Simulation summary

MgZnSe2 (space group P-6m2) by HSE → calculated E_g 1.00 eV
AuGa5Te8 (space group No. 111), neutral interstitial lithium atom, 28-site supercell, all Δμ = 0 relative to the elemental phases by LDA (remark: doubtful: it includes the strain energy of another functional's geometry) → defect formation energy -0.91 eV
Ta3Mo (space group No. 71), (010) face, 6.9 Å thick by r2SCAN+SOC (remark: doubtful) → average DOS within approximately ±0.2 eV of the Fermi level 1.185 states/eV per atom
Sr8AuP5 (space group No. 82), neutral missing strontium atom (site 2 of 2), 28-site supercell, all Δμ = 0 relative to the elemental phases by MS1 (remark: doubtful: it includes the strain energy of another functional's geometry) → defect formation energy 3.39 eV
Sc3AgRh2Ge3 (space group No. 38) by GGA-PBEsol → Debye temperature (elastic) 391.5 K
β-Ti3Au (space group No. 223), iron dopant on a titanium site, 1/24 substitution by vdW-DF (remark: doubtful: it includes the strain energy of another functional's geometry) → ΔE_sub 0.29 eV
MgYIn (space group P31m), Cd substituting for Mg, 1 in 9 by GGA-PBEsol → length of lattice vector a 7.438 angstrom, unit-cell parameter c 4.611 angstrom, average nearest-neighbor distance at the 12-coordinate dopant site 3.246 angstrom, atomic volume change ΔΩ/Ω_0 -0.400 %
Ca3LaNi8 (space group No. 160) by GGA-PBEsol → volume per atom 15.0 Å³ per atom
Bi2AsSe (space group No. 166), neutral arsenic-on-bismuth antisite, 28-site supercell, all Δμ = 0 relative to the elemental phases by LDA → defect formation energy 0.39 eV
InGa3Al2As6 (space group No. 1), neutral interstitial arsenic, 24-atom supercell by vdW-DF2 (remark: doubtful) → net spin magnetization integrated over the cell 0.001 μB, highest spin moment of any atom 0.000 μB
V2Mo7 (space group No. 164), neutral interstitial nitrogen atom, 36-atom supercell by r²SCAN → average DOS within approximately ±0.4 eV of the Fermi level 0.549 states/eV per atom
Hf2TiN2O3 (space group Amm2), neutral O vacancy (site 1 of 4), 48-atom cell by PBE0 → calculated HOMO-LUMO energy gap ΔE_HL 2.354 eV
ScZr5Zn4 (space group No. 123), gallium dopant on a zinc site (site 1 of 2), 1/16 substitution by GAM (remark: doubtful: it includes the strain energy of another functional's geometry) → ΔE_sub -0.88 eV
Li5CaZn5Sn (space group No. 8) by PET-MAD-S 1.6 (machine-learned potential) → E_form -0.18 eV atom⁻¹
Sr2Sb (space group No. 139), gallium dopant on an antimony site, 1/10 substitution by HSE (remark: doubtful) → calculated max. energy gap near E_F 0.349 eV, calculated HOMO-LUMO energy gap ΔE_HL 0.349 eV
TaMoN (space group No. 129), lanthanum dopant on a tantalum site, 12.5% La doping by r2SCAN+SOC → average DOS within approximately ±0.4 eV of the Fermi level 0.261 states/eV per atom
TiFeCuAl (space group No. 216) by PET-OMat-S (machine-learned potential) → bulk modulus B 132 GPa
lithium hexachlorohafnate, selenium dopant on a chlorine site in a sheet, 1/24 substitution by HSE → ΔE_sub 2.94 eV
Te2As2S (space group No. 166), ultrathin sheet, 3-layer-thick film by r2SCAN+D3(BJ) → electron effective mass m* 0.09 m₀
SnHgS2 (space group No. 164) by r2SCAN+D3(BJ)-ATM → calculated E_g 0.27 eV
Bi2Si3O9 (space group No. 176), selenium dopant on a bismuth site, 1/4 substitution by r2SCAN+D4 → net spin magnetization integrated over the cell 1 μB, highest spin moment of any atom 0.306 μB
Hf6CuTe2, (10-10) film, about 13 Å thick (on the ordered crystal's own axes) by GGA-PBEsol → average DOS within approximately ±0.2 eV of the Fermi level 1.040 states/eV per atom
NaHgPO4 (space group No. 63), arsenic dopant on an oxygen site (site 2 of 2), 1/16 substitution by r²SCAN → ΔE_sub 5.11 eV
Ru2RhCoAl4 (space group No. 160), (11-20) face, 6.2 Å thick by GGA-PBEsol → calculated E_g 0.00 eV